Calculated properties

Formula; Symmetry; System; Theory; Remark; Result
[RuO₂F(OH)(H₂O)](aq); -; trigonal bipyramidal, triplet; B3LYP-D4/C-PCM with no outer waters; -; "length of the Ru–F bond 1.933 Å; length of the terminal Ru–oxo bond 1.710 Å; Ru–OH distance 1.867 Å; Ru–O(H2O) bond length 2.115 Å"
BaTiO₃ perovskite; -; (111) film at 0% biaxial strain, space group Cm, pseudocubic axes a ≤ b ≤ c, single domain at 0 K and fixed strain; DFT (PBEsol); "the same calculation in r2SCAN+rVV10 missed its lab check; functionals give different space groups; the cell is polar, so this may be a frozen ferroelectric's response"; "out-of-plane dielectric constant between fields of ±1 MV/cm 73.4; induced out-of-plane polarisation at a field of 1 MV/cm, in the stiffer sense 5.71 μC/cm2; stored energy density U (E = 1 MV/cm, out of plane, stiffer polarity) 2.85 J/cm³"
α-quartz SiO2; P3221; Hf on Si's site next to interstitial H, charge 0, spin 1/2, about C1 symmetry, nucleus: Si with 4 O at 1.60 to 1.62 Å, 3.7 Å from the atom with the most spin; DD-PBE0 on HSE06 geometries; this charge is never the stable one; ∫(ρ↑ − ρ↓) dV over the atom's Voronoi cell 0.003 electrons
hydroxylated m-ZrO₂(1̄11) slab with 4.5 bridge-bonded OH per nm² of surface; -; "surface Zr atom (bonded to 6 O, and to Cl of the adsorbate; 1.5 Å below the adsorbate-free surface's top heavy atom) beside intact adsorbed MoO2Cl2, θ = 0.75 nm⁻²"; r²SCAN ΔSCF on r²SCAN+rVV10 geometries; "its lab check passed, but had no case like this; its calibration, in a metal, may not carry over; a bond of the surface opens; less sure for a transition metal in a compound"; Zr 3d5/2 XPS peak position on a binding-energy scale zeroed at the adsorbate-free surface's vacuum level and calibrated with one measured line 186.22 eV
the reaction iPr-amd* → CH3CH(CH2)NC(CH3)NCH(CH3)CH3* + H* on Al-terminated θ-CuAl2(001); -; iPr-amd: N,N'-diisopropylacetamidinate; rev-vdW-DF2; not checked against measurements; reaction energy with each species adsorbed separately 0.22 eV
CHCHCHCHCH + O → CHCHCHCHC + OH reaction with all species adsorbed on Ru(0001); -; -; harmonic transition-state theory on RPBE//rev-vdW-DF2; -; "log10(k_f/s⁻¹) at 200 °C, per site at unit coverages -0.3; log10(k_f/s⁻¹) at 300 °C, per site at unit coverages 2.1; log10(k_f/s⁻¹) at 400 °C, per site at unit coverages 3.8; log10 of the reverse rate constant in s⁻¹ at 300 °C, per site at unit coverages 3.6"
amorphous InGaZnO4 of low density (5.53 g/cm³); -; "In atom (neighbours O at 2.04, 2.15, 2.22 and 2.35 Å; H at 1.72 Å; nearest metal Ga at 3.29 Å; 1.72 Å from the defect) at interstitial H (charge -1; as H on metal; nearest metals In at 1.7 Å, Zn at 2.7 Å, In at 2.7 Å, Zn at 3.9 Å and Ga at 3.9 Å)"; r²SCAN ΔSCF; "not checked against measurements; a learned potential made the glass; usually not the lowest form at this charge; includes a lasting rearrangement of the glass; without the cell's charged background, about 0.2 eV higher per unit of positive charge"; In 3d binding energy relative to the average for indium in the defect-free film 0.03 eV
gas-phase reaction In(Me-amd) + H2O → In(OH) + HMe-amd; -; Me-amd: N,N'-dimethylacetamidinato; ωB97M(2)//PBE0-D3(BJ); "not checked against measurements; the saddle lies below the separated products; the reactants first form a complex; the barrier from the reactants' complex may be much higher"; Δ‡H (one step, 298 K, from separated reactants) -22.1 kJ mol⁻¹